B1 LiCl, -1% biaxial strain in the (001) plane; r²SCAN (remark: doubtful); mean nearest-neighbour distance: 2.515 angstrom; d_min(Li–first shell): 2.515 angstrom; maximum first-shell Li–neighbour separation r_max: 2.566 angstrom; ε⊥ (normal to the (001) plane): 1.005 %
CdGeI6, sheet, -0.8% biaxial strain in its plane; PBE+rVV10L; electron affinity χ: 5.60 eV
SnSiO4 (I4_1md); HSE06@PBE; calculated energy gap: 3.96 eV
CaZn3O4 (Amm2); r²SCAN; calculated energy gap: 1.63 eV
HfVS4 (C2/m), spins alternating (010) planes; PBE+D3(BJ); calculated energy gap: 0.00 eV
In2GaAlN4 (Fmm2); GGA-PBEsol (remark: doubtful: it relaxed to a cell whose proportions differ from the given one's by over 8%); atomic volume: 13.0 Å3/atom
Ga2AsP (Cm), -1% uniaxial strain along [001]; GFN1-xTB (tight binding); strain-induced change in total energy: 0.883 meV atom⁻¹; uniaxial stress (+ tensile, − compressive): -1.230 GPa
SbVC2 (P6_3mc); GGA-PBE; heat of formation: 0.78 eV per atom
Ga2TeSe (R3m), +2.25% uniaxial strain along [1-100]; PET-OMat-S+D3(BJ) (machine-learned potential); lowest q = 0 optical phonon frequency ν_opt (minus sign if imaginary): 45.35 cm⁻¹
Sr2TiRuO6 (P4/mmm); LDA; atomic volume: 11.5 Å3/atom
α-B6O, -1.5% uniaxial strain along [0001]; SCAN; me*: 0.34 m_e
Hg3S2Se (Cm); SCAN (remark: doubtful: it includes the strain energy of another functional's geometry); heat of formation: -0.17 eV per atom
MgSiO3 (R32), +2.4% uniaxial strain along [1-100]; GGA-PBE; average Poisson strain: -0.592 %
Al3AsSb2 (P3m1), -1.5% biaxial strain in the (11-20) plane; r²SCAN (remark: doubtful: it includes the strain energy of another functional's geometry); strain-induced change in total energy: -0.706 meV atom⁻¹
Os2P2NCl (Pc), -0.75% uniaxial strain along [010]; SevenNet-l3i5 (machine-learned potential); atomic volume: 14.4 Å3/atom
HfGeO4 (P-4m2); GGA-PBEsol; theoretical density: 8.407 g/cm3; cell parameter a: 3.414 angstrom; unit cell dimension c: 5.339 angstrom